DFT results

TaCuGe [Pnma]; DFT (LDA); DOS within ~0.4 eV of EF 0.248 states/eV per atom
CoFe3Nb2 [P63/mmc, No. 194], substitutional Zn on the Fe site (Zn_Fe), 1 out of 18; r2SCAN+rVV10; DOS within ~0.4 eV of EF 0.999 states/eV per atom; spin polarization around the Fermi energy 12.00 %; total magnetic moment per cell 50.3 μ_B; largest local spin magnetic moment μ_spin 2.654 μ_B
Os4YLa [F-43m, No. 216], substitutional Sr on the Y site (Sr_Y), 1 out of 4; AM05; DOS within ~0.4 eV of EF 1.113 states/eV per atom
Zn6AuAgIr [Cm, No. 8]; DFT-PBEsol; DOS within ~0.4 eV of EF 0.260 states/eV per atom; mixing energy relative to IrAu2Zn6 and IrAg2Zn6 in the C2/m structure -5.641 meV per atom